DFT results

Crystal & Case & Method & Remark & Transition level above valence band of monoclinic HfO2 (0/-2) [eV] & Transition level below conduction band of monoclinic HfO2 (0/-2) [eV] & Transition level above valence band of amorphous SiO2 (0/-2) [eV] & Transition level below conduction band of amorphous SiO2 (0/-2) [eV] \\
\hline
C on Hf's site near the interface of monoclinic HfO2(001) on amorphous SiO2 & 0.4 Å into the monoclinic HfO2 from interface 2, at a site bonded to 7 O & HSE06 & one site in one model; includes a wider rearrangement of the stack; its depth differs with its charge; this method missed its lab check & 4.52 & 1.16 & 5.13 & 2.34 \\